Computed values

a 3-layer stack of InSe in AbbA BccB CaaC stacking, sites lettered from the bottom, anions in capitals, doped by two symmetric gates, carriers at 300 K, atoms held fixed; rev-vdW-DF2 (remark: not checked against measurements); share of the carriers on layer 1 from the bottom with 1×10¹³ electrons per cm²: 0.31; share of the carriers on layer 2 from the bottom with 1×10¹³ electrons per cm²: 0.36; share of the carriers on layer 3 from the bottom with 1×10¹³ electrons per cm²: 0.34; share of the carriers on layer 1 from the bottom with 3×10¹³ electrons per cm²: 0.32; share of the carriers on layer 2 from the bottom with 3×10¹³ electrons per cm²: 0.34; share of the carriers on layer 3 from the bottom with 3×10¹³ electrons per cm²: 0.34
a 3-layer stack of WS2 in AbA BcB AbA stacking, sites lettered from the bottom, anions in capitals, doped by two symmetric gates, carriers at 300 K, atoms held fixed; r²SCAN+rVV10 (remark: not checked against measurements); share of the carriers on layer 1 from the bottom with 1×10¹³ electrons per cm²: 0.39; share of the carriers on layer 2 from the bottom with 1×10¹³ electrons per cm²: 0.22; share of the carriers on layer 3 from the bottom with 1×10¹³ electrons per cm²: 0.39; share of the carriers on layer 1 from the bottom with 3×10¹³ electrons per cm²: 0.40; share of the carriers on layer 2 from the bottom with 3×10¹³ electrons per cm²: 0.20; share of the carriers on layer 3 from the bottom with 3×10¹³ electrons per cm²: 0.40